rev-vdW-DF2 gives the surface reaction Ru(C<sub>2</sub>H<sub>5</sub>)Cl<sub>3</sub>_ads → Ru(C<sub>2</sub>H<sub>4</sub>)Cl<sub>3</sub>_ads + H_ads on single-crystal Ru(0001) (remark: this method missed its lab check) an activation barrier relative to the adsorbed reactant of 0.59 eV.
rev-vdW-DF2 predicts that the surface reaction CF<sub>3</sub>C(O)CC(CF<sub>3</sub>)O_ads → CF<sub>2</sub>C(O)CC(CF<sub>3</sub>)O_ads + F_ads on single-crystal Cu(111) (remark: this method missed its lab check) has an activation barrier relative to the adsorbed reactant of 0.94 eV.
optB88-vdW//rev-vdW-DF2 predicts that the fragmentation of surface-bound SiHN(CH<sub>3</sub>)<sub>2</sub> into surface-bound N(CH<sub>3</sub>)<sub>2</sub> and SiH on the silicon-terminated (10-11) face of MoSi<sub>2</sub> in its hexagonal form (remark: the same calculation in rev-vdW-DF2 missed its lab check) has an activation barrier relative to the adsorbed reactant of 0.53 eV.
optB88-vdW//rev-vdW-DF2 gives IrO(hfac)* → IrO* + hfac* on the Ir(111) surface (hfac: hexafluoroacetylacetonate) (remark: the same calculation in rev-vdW-DF2 missed its lab check) an activation barrier relative to the adsorbed reactant of 0.44 eV.
RPBE//rev-vdW-DF2 predicts that AlHI<sub>2</sub>* → AlHI* + I* on the Al-terminated θ-CuAl<sub>2</sub>(001) surface (remark: the top lies below the separated reactants or products) has an activation barrier relative to the adsorbed reactant of 0.06 eV and an E<sub>TS</sub> relative to the gas-phase reactant of -1.20 eV.
optB88-vdW//rev-vdW-DF2 predicts that SiH<sub>3</sub>I* ⟶ SiH<sub>2</sub>I* + H* at the Si-terminated (011) facet of PtSi (lattice constants b < a < c) (remark: the same calculation in rev-vdW-DF2 missed its lab check) has an activation barrier relative to the adsorbed reactant of 0.42 eV and an E<sub>TS</sub> relative to the gas-phase reactant of -0.11 eV.
r2SCAN+rVV10//rev-vdW-DF2 predicts that H atom transfer from adsorbed HN(CH<sub>3</sub>)<sub>2</sub> to the Si-terminated CoSi<sub>2</sub>(111) surface, leaving N(CH<sub>3</sub>)<sub>2</sub>* (remark: the same calculation in rev-vdW-DF2 missed its lab check) has an activation barrier relative to the adsorbed reactant of 0.99 eV and an E<sub>TS</sub> relative to the gas-phase reactant of -0.45 eV.
optB88-vdW//rev-vdW-DF2 gives CCHCHCH(O)CC* → CCHCHCHO* + C2* on Mo(321) (remark: the same calculation in rev-vdW-DF2 missed its lab check; the barrier may be too low, as DFT didn't follow the whole path) an activation barrier relative to the adsorbed reactant of 0.46 eV.
RPBE//rev-vdW-DF2 predicts that the reaction SiH2Cl2* → SiHCl2* + H* on Co/Si-terminated CoSi(100) precovered with 8.5 Cl per nm² (1.17 nm² cell) (remark: the surface itself rearranges; it may split as it lands; getting through the layer probably has a higher barrier; the reactant is unbound in this method, so this means little; the top lies below the separated reactants or products) has an activation barrier relative to the adsorbed reactant of 1.96 eV.
rev-vdW-DF2 gives CH<sub>3</sub>OH* ⟶ CH<sub>3</sub>O* + H* at the Si-terminated (011) facet of IrSi (lattice constants b < a < c) (remark: this method missed its lab check) an activation barrier relative to the adsorbed reactant of 0.19 eV and an E<sub>TS</sub> relative to the gas-phase reactant of -0.78 eV.
r2SCAN+rVV10//rev-vdW-DF2 predicts that H atom transfer from adsorbed CH<sub>3</sub>CH<sub>2</sub>CH<sub>2</sub>CH to the Si-terminated Mo<sub>3</sub>Si(110) surface, leaving CH<sub>3</sub>CH<sub>2</sub>CH<sub>2</sub>C* (remark: the same calculation in rev-vdW-DF2 missed its lab check) has an activation barrier relative to the adsorbed reactant of 0.46 eV.
r2SCAN+rVV10//rev-vdW-DF2 predicts that the reaction CH2CCH2* → CH2CCH* + H* on Al/Rh-terminated RhAl(110) (remark: the same calculation in rev-vdW-DF2 missed its lab check) has an activation barrier relative to the adsorbed reactant of 0.76 eV and an E<sub>TS</sub> relative to the gas-phase reactant of -1.04 eV.